Computed values

- wurtzite GaP (P63mc), (10-10) surface, 10.0 Å film: DFT-PBEsol ⟨d$_{NN}$⟩ 2.311 Å, separation of the film's two opposite outermost atomic planes 8.182 Å, smallest interatomic separation 2.249 Å
- ZrTiSi2 (Pmn21), (100) surface, 5.6 Å film: DFT-PBE ⟨d$_{NN}$⟩ 2.503 Å, separation of the film's two opposite outermost atomic planes 3.919 Å, smallest interatomic separation 2.395 Å
- CsMgCl3 (P63/mmc), (10-10) surface, 6.2 Å film: DFT-PBEsol ⟨d$_{NN}$⟩ 2.673 Å, separation of the film's two opposite outermost atomic planes 3.861 Å, smallest interatomic separation 2.466 Å
- chalcopyrite CuGaSe2 (I-42d), (110) surface, 6.0 Å film: DFT-PBE ⟨d$_{NN}$⟩ 2.399 Å, separation of the film's two opposite outermost atomic planes 4.617 Å, smallest interatomic separation 2.368 Å
- α-sodium disulfide(10-10), 11.1 Å thick: DFT-PBE ⟨d$_{NN}$⟩ 2.470 Å, separation of the film's two opposite outermost atomic planes 8.848 Å, smallest interatomic separation 2.133 Å
- YSc2N3, (110) film, about 9 Å thick ({100} on the underlying cubic axes), with Al for the outermost Y: DFT-PBEsol ⟨d$_{NN}$⟩ 2.113 Å, vertical distance between the top and bottom atoms 6.776 Å, nearest-neighbor distance between a substituted site and the rest of the film 1.957 Å
- LiLa2TaO6 (P21/c), (010) surface, 5.8 Å film: DFT-PBEsol ⟨d$_{NN}$⟩ 1.999 Å, separation of the film's two opposite outermost atomic planes 5.077 Å, smallest interatomic separation 1.866 Å
- As$_{2}$Fe$_{2}$K(101) (I4/mmm), 7.2 Å thick: DFT-PBE ⟨d$_{NN}$⟩ 2.520 Å, separation of the film's two opposite outermost atomic planes 6.272 Å, smallest interatomic separation 2.294 Å
- CdCl2-type nickel chloride, freestanding sheet, 4 monolayers: rev-vdW-DF2 ⟨d$_{NN}$⟩ 2.384 Å, vertical distance between the top and bottom atoms 19.75 Å, mean interlayer d-spacing 5.707 Å
- BiGaRu$_{2}$(001) (P2$_{1}$), 15.2 Å thick: DFT-PBEsol ⟨d$_{NN}$⟩ 2.571 Å, separation of the film's two opposite outermost atomic planes 14.20 Å, smallest interatomic separation 2.479 Å
- r-boron nitride (R3m), freestanding sheet, 4 monolayers: rev-vdW-DF2 ⟨d$_{NN}$⟩ 1.449 Å, vertical distance between the top and bottom atoms 9.814 Å, mean interlayer d-spacing 3.271 Å
- MoB (I41/amd), (110) surface, 5.5 Å film: DFT-PBEsol ⟨d$_{NN}$⟩ 2.038 Å, separation of the film's two opposite outermost atomic planes 4.361 Å, smallest interatomic separation 1.804 Å
- 3C-silver(111), 11.7 Å thick: DFT-PBEsol ⟨d$_{NN}$⟩ 2.865 Å, separation of the film's two opposite outermost atomic planes 9.376 Å, smallest interatomic separation 2.865 Å
- GeSb$_{2}$Te$_{4}$ (GST124) (R3m), freestanding sheet, 2 monolayers: rVV10 ⟨d$_{NN}$⟩ 3.020 Å, vertical distance between the top and bottom atoms 25.39 Å, mean interlayer d-spacing 14.13 Å
- ordered In$_{0.5}$Ga$_{0.5}$Se (P3m1), freestanding sheet, 3 monolayers: PBE+D3(BJ) ⟨d$_{NN}$⟩ 2.572 Å, vertical distance between the top and bottom atoms 21.44 Å, mean interlayer d-spacing 8.158 Å
- PdSb$_{2}$ (palladium diantimonide) (Pa-3), (111) face, 3.7 Å thick: DFT-PBEsol ⟨d$_{NN}$⟩ 2.780 Å, separation of the film's two opposite outermost atomic planes 1.756 Å, smallest interatomic separation 2.780 Å
- NiAs (nickel arsenide), (11-20)-oriented slab, around 7 angstroms thick, outermost nickel swapped out for manganese: DFT-PBEsol ⟨d$_{NN}$⟩ 2.385 Å, vertical distance between the top and bottom atoms 5.587 Å, nearest-neighbor distance between a substituted site and the rest of the film 2.370 Å
- ordered W$_{0.5}$Mo$_{0.5}$Te$_{2}$ (Pmn2$_{1}$), freestanding sheet, 1L: r2SCAN+D3(BJ) ⟨d$_{NN}$⟩ 2.738 Å, vertical distance between the top and bottom atoms 4.130 Å, lattice parameter a 3.478 Å, cell length b 6.296 Å
- Mo$_{3}$N$_{4}$Ta(10-10) (P-3m1), 4.9 Å thick: DFT-PBEsol ⟨d$_{NN}$⟩ 2.064 Å, separation of the film's two opposite outermost atomic planes 3.762 Å, smallest interatomic separation 2.014 Å
- Mg6SiSnGe (Imm2), (100) surface, 6.9 Å film: DFT-PBE ⟨d$_{NN}$⟩ 2.756 Å, separation of the film's two opposite outermost atomic planes 5.304 Å, smallest interatomic separation 2.684 Å
- ordered FeGe$_{0.5}$Si$_{0.5}$(001) (P2$_{1}$), 9.2 Å thick: DFT-PBE ⟨d$_{NN}$⟩ 2.332 Å, separation of the film's two opposite outermost atomic planes 8.728 Å, smallest interatomic separation 2.269 Å
- TiO2 (P3221): DFT-PBEsol (remark: doubtful) ⟨d$_{NN}$⟩ 1.808 Å
- ZrTaC2 (R-3m), (10-10) surface, 3.7 Å film: DFT-PBE ⟨d$_{NN}$⟩ 2.134 Å, separation of the film's two opposite outermost atomic planes 2.442 Å, smallest interatomic separation 2.068 Å
- AlCu$_{3}$, (111)-oriented slab, around 8 angstroms thick, outermost aluminum swapped out for indium: DFT-PBE ⟨d$_{NN}$⟩ 2.592 Å, vertical distance between the top and bottom atoms 7.673 Å, nearest-neighbor distance between a substituted site and the rest of the film 2.704 Å